DFT results

r²SCAN + T-matrix and Boltzmann transport gives the Zn(Be) defect in wurtzite beryllia [P63mc, no. 186] (N_defect = 1e20 cm^-3, charge state -2, free-carrier scattering omitted) (remark: this method missed its lab check on dopants that give free carriers; the defect's scattering is probably a little low) a κ_lat perpendicular to c at 300 K of 103 W/mK and a κph(300 K) along c of 107 W/mK.